## gas-phase reaction AsH2(NMe2) → AsH + HNMe2
transition-state theory on r²SCAN-D4//PBE0-D3(BJ) results
remark: not checked against measurements; the products need a change of spin
log10(k∞/s⁻¹) at 200 °C: -4.9
log10(k∞/s⁻¹) at 300 °C: -1.8
log10(k∞/s⁻¹) at 400 °C: 0.5

## the gas-phase reaction Pb(OtBu)2 → Pb(OH)(OtBu) + Me2C=CH2
transition-state theory on PBE0-D3(BJ) results
remark: not checked against measurements
log10(k∞/s⁻¹) at 200 °C: -12.5
log10(k∞/s⁻¹) at 300 °C: -7.9
log10(k∞/s⁻¹) at 400 °C: -4.6

## gas-phase reaction Zn(NHMe)2 → ZnH(NHMe) + HN=CH2
transition-state theory on ωB97M(2)//PBE0-D3(BJ) results
remark: not checked against measurements
log10(k∞/s⁻¹) at 200 °C: -7.6
log10(k∞/s⁻¹) at 300 °C: -4.0
log10(k∞/s⁻¹) at 400 °C: -1.4

## gas-phase reaction Si(NHMe)(NMe2)3 → SiH(NMe2)3 + HN=CH2
transition-state theory on PBE0-D3(BJ) results
remark: not checked against measurements
log10(k∞/s⁻¹) at 200 °C: -23.6
log10(k∞/s⁻¹) at 300 °C: -17.3
log10(k∞/s⁻¹) at 400 °C: -12.9